DFT results

| Crystal | Space group | System | Functional | Remark | Result | expt. |
|---|---|---|---|---|---|---|
| Ru(0001) slab with an ordered (2×2) overlayer of O adatoms in threefold hcp positions (¼ monolayer) | - | N atom (in H3N2; bonded to H and N, and to 2 Ru of the surface) of the adsorbed product of the step N2H4 → NHNH2* + H* (N2H4 dissociates at a bond to H), adsorbed at a surface density of 0.99 × 10¹⁴ per cm² | RPBE ΔSCF on r2SCAN+rVV10 geometries | the product may have lower forms | core-level N 1s binding energy (from the Fermi level, calibrated to one measured line) 399.38 eV | - |
| gas-phase reaction ZnMe(NEtMe) → ZnHMe + MeN=CHMe | - | - | transition-state theory on ωB97M-V//PBE0-D3(BJ) | not checked against measurements | log10 of the high-pressure rate constant in s⁻¹ (200 °C) -5.5; log10 of the high-pressure rate constant in s⁻¹ (300 °C) -2.2; log10 of the high-pressure rate constant in s⁻¹ (400 °C) 0.2 | - |
| amorphous SiO2 with 4.1 OH/nm² | - | reaction O-H* + Ru(EtCp)2 → O-Ru(EtCp)* + EtCpH (Ru(EtCp)2 = bis(ethylcyclopentadienyl)ruthenium) at a full inhibitor layer of acetic acid (bound by AcOH + OH* → C2H3O2* + H2O; 3.4 per nm²), surface cell area 1.45 nm², p = 10 Pa | transition-state theory on rev-vdW-DF2//r2SCAN+rVV10 | not checked against measurements; one patch of a glass that a learned potential made; the slab has a lower form; with estimated vibrations | log10 of the net rate per site in s⁻¹, ignoring competing reactions (150 °C) -28.6; log10 of the net rate per site in s⁻¹, ignoring competing reactions (250 °C) -23.8; log10 of the net rate per site in s⁻¹, ignoring competing reactions (350 °C) -20.5 | - |
| In-Ga-Zn oxide (amorphous, 1:1:2 metal atomic ratio) | - | O atom (neighbours Zn at 1.99 Å (which has 4 O), In at 2.07 Å (5 O), In at 2.13 Å (6 O), Ga at 2.25 Å (5 O)), pristine structure from quench run 3, 1 eV line broadening, absolute energy scale set by the measured peak of ZnO | LAK with a full core hole on r2SCAN geometries | such values missed their lab check; a learned potential made the glass | onset of the O K-edge absorption (where the cross-section reaches 0.25 Mb) 531.74 eV; centroid of the O K-edge absorption (over 528 to 548 eV) 538.50 eV; peak energy of the O K-edge absorption (1st of 2 peaks) 533.5 eV; peak energy of the O K-edge absorption (2nd of 2 peaks) 540.0 eV | - |
| trigonal MgAl2Si2 | P-3m1, No. 164 | r2SCAN lattice parameters and atomic positions | HSE06 | - | mean Fermi velocity 4.75 ×10⁵ m/s | - |
| reaction 6 Al(C2H5)3(g) + 1/2 [ScI3]2(g) → Al3Sc(s) + 3 Al(C2H5)2I(g) + 12 C2H4(g) + 6 H2(g) | - | - | ωB97M-V with measured sublimation enthalpies and rev-vdW-DF2's formation energy of the solid | this method missed its lab check | reaction enthalpy at 298 K 9.49 eV | - |
| m-hafnium(IV) oxide | - | defect pair of the H interstitial and an Al-on-Hf substitution, spin-polarized, total moment 1 μB at charge state -1 and 0 μB at charge state -2, not the lowest-energy structure but a metastable one at charge state -2 | DD-r2SCAN | one charge is never the lowest (negative U); depends on the cell's size | transition level above valence band (-1/-2) 6.33 eV; transition level below conduction band (-1/-2) 0.25 eV | - |
| short-circuited MoN(0001)/HfO2(111)/MoN(0001) capacitor with a polar Pca2_1 film and Mo-terminated electrodes | - | sharp-interface monodomain model, 6 cation planes, MoN (NiAs prototype) strained to the film's in-plane cell, cubic fluorite reference for P | LDA on r2SCAN+rVV10 geometries | not checked against measurements; the electrode is strained by up to 5.9% | out-of-plane electric field in the film (negative if it opposes the polarization) -0.7 MV/cm | - |
| beta-trisilicon tetranitride | - | defect pair of a Ti-on-Si substitution and a C-on-Si substitution, charge +1, C1 symmetry, local vibrational mode: the highest of 2, mainly a stretch of N-C | PBEsol at r2SCAN's lattice | - | harmonic wavenumber 1312 cm-1 | - |
| pseudomorphic ruthenium on TiN(111) with a complete oxygen monolayer in the next nitrogen sites | - | 3-monolayer film | r2SCAN+rVV10 | an idealized termination | work function 4.61 eV; shortest distance from the first layer to substrate O 2.07 Å; Bader charge per atom of the first layer 0.20 e; magnitude of the top layer's Hirshfeld spin moment per atom 0.00 μB; top layer's d-band centre relative to the Fermi level -1.38 eV | - |
| cubic Cu (copper) | Fm-3m, No. 225 | Ti-Cl complex formed by replacing two Cu atoms with one Ti and one Cl, 108-site supercell, pair separation 2.35 Å, lattice-site separation 2.53 Å, 4 common host neighbors | RPBE on rescaled r2SCAN geometries | the same calculation in r2SCAN missed its lab check on indium's pairs in Cu and Ag | binding energy (positive if they attract) 0.249 eV | - |
| cubic Al (aluminium) | Fm-3m, No. 225 | freestanding 1.15 nm thick membrane with (111) surface orientation, made, 5 atomic planes, ordered array of 7.3 Cl adatoms per nm² on the upper surface | r2SCAN | - | height of Cl above the film's highest atom 1.88 Å; shortest distance from adsorbed Cl to Al 2.37 Å; shortest distance from adsorbed Cl to Cl 2.82 Å | - |
| aqueous conversion of [Zn(CHO2)(H2O)5]⁺ (octahedral, singlet, ligand bound by 1 carboxyl O) to [Zn(CHO2)(H2O)3]⁺ (trigonal bipyramidal, singlet, ligand bound by 2 carboxyl O) | - | balanced by liquid water; ligand, in any protonation state: formate | PBE0-D3(BJ)/SMD//B3LYP-D4 with no outer waters | not checked against measurements | standard Gibbs energy change at 25 °C 9.2 kJ/mol | - |
| gaseous MoF3(NH2) | - | name: amidotrifluoromolybdenum | r2SCAN-D4//ωB97X-D3(BJ) | the singlet is spin-contaminated, so the true gap may differ much | electronic energy of the singlet relative to the triplet 0.27 eV | - |
| polar Pca2₁ Hf0.5Zr0.5O2 containing Ni on 6.25% of cation sites together with compensating O-site vacancies on 3.12% of O sites | - | σ = 0, single SQS configuration, Hf15Zr15Ni2O62 | r2SCAN+rVV10 | - | mean Born effective charge of Ni 2.16 e; mean Born effective charge of Hf 5.20 e; mean Born effective charge of Zr 5.31 e; mean Born effective charge of O -2.61 e | - |
| adlayer of oxygen atoms on the Ni/Si-terminated NiSi(010) slab (bulk lattice parameters b < a < c) | - | slab area 1.16 × 10⁻¹⁴ cm² per cell | harmonic free energies on optB88-vdW//rev-vdW-DF2 | not checked against measurements; rough, and ignores reactions; a lower bound, as no denser layer was counted | equilibrium coverage (200 °C, under 10 Pa of O2) 17.3 per nm²; equilibrium coverage (300 °C, under 10 Pa of O2) 17.3 per nm²; equilibrium coverage (400 °C, under 10 Pa of O2) 17.3 per nm² | - |
| reaction of H3PO4 with Si(OH)3(OB(OH)2) in aqueous solution to form P(O)(OH)2(OB(OH)2) and Si(OH)4 | - | pure water as a continuum only, non-dissociated solutes at 1 mol/L | ωB97M-V/SMD//B3LYP-D4 | checked against only a few measurements | Gibbs energy of reaction at 25 °C 6.8 kJ/mol; electronic energy of reaction 6.8 kJ/mol | - |
| amorphous In2O3 | - | O atom (bonded to 3 In; 2.93 Å from the defect) at interstitial H (charge +1; as a hydroxyl; nearest metals In at 2.5 Å, In at 2.5 Å, In at 2.7 Å, In at 2.8 Å and In at 2.9 Å) | r2SCAN | such values missed their lab check; a learned potential made the glass | quadrupole coupling C_Q of ¹⁷O 4.99 MHz; field-gradient asymmetry η 0.43 | - |
| diamond cubic elemental silicon | Fd-3m, No. 227 | defect pair of the H interstitial and the Fe interstitial, charge 0, spin 3/2, about Cs symmetry, nucleus: Si with 4 Si at 2.36 to 2.39 Å and 1 Fe at 2.88 Å, 2.88 Å from the atom with the most spin, mean of 2 alike | HSE06 | the isotropic part lacks core polarization | principal ²⁹Si hyperfine value (smallest in size) -7.96 MHz; principal ²⁹Si hyperfine value (middle in size) -8.60 MHz; principal ²⁹Si hyperfine value (largest in size) -9.78 MHz | - |
| Si in place of one Mo atom 4.6 Å below the Mo(100) surface | - | - | rev-vdW-DF2 | - | height of Si above the clean surface's top atoms -4.60 Å; displacement of Si from the lattice site 0.01 Å; distance from Si to the nearest Mo 2.71 Å; Bader charge of Si -0.42 e; largest displacement of a host atom 0.07 Å | - |
| LaAlO3 (amorphous) | - | reaction La-O + NH3 → La-NH2 + H-O of one molecule with one La-O bond, at one 2.37 Å bond picked for a low product, with the attacked La bonded to 6 O, and the leaving O to 4 La at angles of 96°, 115° and 138° to the bond | PBE0-D3(BJ) on r2SCAN+rVV10 geometries | not checked against measurements; a learned potential made the glass; other bonds change too; the search is unsure in glasses with a metal | energy of the molecule beside the bond before it reacts (relative to the free gas and the empty glass) -1.00 eV | - |
| ZrO2 in the tetragonal P42/nmc structure with Ba replacing 6.25% of the cations, charge-balanced by vacancies on 3.12% of the O sites | - | lattice-matched to the polar phase's (111) plane under +2% biaxial strain, own minimum-energy orientation, cation disorder from a single Zr30Ba2O62 SQS | LDA | not checked against measurements; the tetragonal cell is distorted, and is tetragonal only on average | shortest edge of the pseudocubic cell 5.108 Å; middle edge of the pseudocubic cell 5.129 Å; longest edge of the pseudocubic cell 5.180 Å | - |
| SrTiO3 (amorphous) | - | reaction Ti-O + H2O → Ti-OH + H-O of one molecule with one Ti-O bond, one representative 1.83 Å bond forming angles of 90°, 94° and 129° at O, with 5 O ligands on the attacked Ti and 2 Ti and 2 Sr on the leaving O | transition-state theory on r2SCAN+rVV10 | not checked against measurements; a learned potential made the glass; other bonds change too; the search is unsure in glasses with a metal; includes the molecule's move from another atom, where it may react more easily; the attacked bond doesn't fully break; no tunnelling or back reaction | log10 of the rate constant in s⁻¹ (once the molecule is beside the bond, 400 °C) 6.0; log10 of the rate constant in s⁻¹ (once the molecule is beside the bond, 900 °C) 8.9 | - |
| cubic TiN (titanium(III) nitride) | Fm-3m, No. 225 | (110) slab, optimized 1×1 slab, 16.5 Å thick, cut between layers with spacing d = 1.50 Å, Ti + N termination at both top and bottom | r2SCAN | r2SCAN probably overstates the clean faces' magnetism | work function 2.99 eV | TiN (Fm-3m): work function 4.5 eV (approximate value) |